## In2AsP in I-42d, As and In on each other's sites, charge: 0
r2SCAN+rVV10 results
site-exchange energy for two neighboring atoms: 3.14 eV